{"compound": "CH₂OH adsorbed on Mo(321) with an I precoverage of 6.3 nm⁻²", "system": "A = 1.11 nm²", "method": "rev-vdW-DF2", "Bader charge on the adsorbate (net) [e]": -0.43, "adsorption-induced work function change [eV]": -0.08, "highest harmonic vibrational frequency of the adsorbate [cm-1]": 3494}